Simulation summary

| compound | space group | case | theory | remark | result | observed |
|---|---|---|---|---|---|---|
| AlZn$_{2}$AgTe$_{4}$ | I$\bar{4}$2m | - | vdW-DF-cx | - | calculated lowest direct bandgap 1.018 eV | - |
| Pb2Cd2SnSe5 | P-1 | - | SG4 | - | calculated lowest direct bandgap 0.869 eV | - |
| C$_{4}$H$_{7}$I$_{2}$NS$_{2}$ | Cc | - | HSE06+D3(BJ) | - | calculated lowest direct bandgap 3.362 eV; hole effective mass m$_{h}$* harmonically averaged over directions 3.264 m_e | - |
| BiAlSe | P2$_{1}$/m | - | DFT (LDA) | - | calculated lowest direct bandgap 0.728 eV | - |
| WO$_{3}$ | Pm$\bar{3}$m | +4.5% shear strain between [110] and [001] | hybrid DFT (HSE06) | - | calculated lowest direct bandgap 2.679 eV; total energy per atom referenced to zero strain 6.675 meV atom⁻¹; tangential stress 3.500 GPa | unstrained WO3 (P21/c): smallest direct gap = 3.5 eV (direct optical gap, photoelectrochemical) |
| Mg3Al2SiO8 | Cm | +0.5% biaxial strain in the (010) plane | mBJ | - | calculated lowest direct bandgap 5.742 eV | - |
| Bi2AsSe2 | C2/m | at 8 GPa | LC-ωPBE | doubtful | calculated lowest direct bandgap 3.850 eV | - |
| C$_{13}$H$_{6}$S$_{12}$ | P$\bar{1}$ | at 0.5 GPa | r²SCAN+D4 | - | calculated lowest direct bandgap 1.194 eV | - |